DFT results

Within r²SCAN + transition-state theory, hydrogen interstitial in low-density a-InGaZnO4 with a density of 5.53 g cm⁻³ (sample #7, 168 atoms) (remark: a learned potential made the glass; the activation energy is too high, to judge by measurements) is found to have a log10 of the defect diffusion coefficient in cm²/s at 100 °C, with the Fermi level at the CBM and trapping at charge -1 of -16.3, a log10 of the defect diffusion coefficient in cm²/s at 200 °C, with the Fermi level at the CBM and trapping at charge -1 of -13.1, a log10 of the defect diffusion coefficient in cm²/s at 300 °C, with the Fermi level at the CBM and trapping at charge -1 of -11.1 and a log10 of the defect diffusion coefficient in cm²/s at 400 °C, with the Fermi level at the CBM and trapping at charge -1 of -9.6.